compound & symmetry & functional & remark & formation energy per atom [eV per atom] \\
\hline
orthorhombic SrCu$_2$O$_3$ & Pmmn, #59 & DFT-PBEsol & - & -1.4 \\
monoclinic ScHfTi$_2$N$_4$ & P2/m, #10 & DFT-PBEsol & - & -2.0 \\
tetragonal Zr$_2$Sn & I4/mcm, #140 & DFT-r2SCAN & - & -0.5 \\
Cu5S4Te & I-4 & TPSS & doubtful: it includes the strain energy of another functional's geometry & 0.0 \\
tetragonal LaAg$_2$O$_4$ & I4$_1$/a, #88 & SevenNet-l3i5 (machine-learned potential) & - & -1.3 \\
orthorhombic CdHg$_2$Te$_3$ & Cmc2$_1$, #36 & OFR2 & doubtful: it includes the strain energy of another functional's geometry & -0.3 \\
trigonal Al$_2$B$_6$N$_5$P$_3$ & P3m1, #156 & MACE-MPA-0 (machine-learned potential) & - & -0.5 \\
MgZnO2 & R-3m & DFT-PBEsol & - & -2.1 \\
NiAs-type zirconium monotelluride & P6$_3$/mmc, #194 & DFT (LDA) & - & -1.0 \\
tetragonal LaMn$_2$Sn$_2$ & I4/mmm, #139 & DFT-HSE06 & - & -0.5 \\
tetragonal Co$_5$CuAl$_4$ & P4/mmm, #123 & DFT (LDA) & doubtful: it includes the strain energy of another functional's geometry & -0.4 \\
trigonal SrSiNbVO$_8$ & P3, #143 & DFT-PBEsol & - & -2.7 \\
CaMg3La2Pt4 & C222 & MACE-MPA-0 (machine-learned potential) & - & -0.9 \\
cubic ordered Mg$_{0.25}$Hg$_{0.75}$Te & P-43m, #215 & BEEF-vdW & - & -0.2 \\
TlPb2F5 & I4/mmm & rev-vdW-DF2 & - & -2.2 \\
orthorhombic RuPtAl$_2$ & Fmm2, #42 & mBEEF & doubtful: it includes the strain energy of another functional's geometry & -1.1 \\